formula  symmetry  expt.  functional  formation energy [eV per atom]
Co3Ga  P6_3/mmc  -  r²SCAN  -0.01
CaZn2As2  P-3m1  -  r²SCAN  -0.81
B3LiN6Sr4  Im-3m  -  HSEsol  -1.19
GeP4SiZn2  I-4  -  HSE  -0.34
Mo2Cr  Cmcm  -  r²SCAN  0.14
BrO4Y3  Cmcm  -  HSE  -3.49
B6Ba  Pm-3m  formation enthalpy = -0.493 eV/atom (298 K)  r²SCAN  -0.50
Sm2TmSi2  P4/mbm  -  r²SCAN  -0.79
ordered In1.5Ga0.5O3  R-3  -  r²SCAN  -1.89
Bi2K2Pb  C2/m  -  r²SCAN+rVV10  -0.40
AgAuO2  P2_1/c  -  r²SCAN  -0.22
Ba4O9Ta2  P-62m  -  HSE  -3.03